We ran r²SCAN+rVV10 on a 2D slab of PtSSe (P-3m1, no. 164) (1 layer) (remark: doubtful) and found that its VBM depth below vacuum is 5.9 eV. When Cu2InAlTe4(100) surface (I-42m, no. 121) (9.1 Å film) is calculated with WC, the VBM depth below vacuum is 4.4 eV.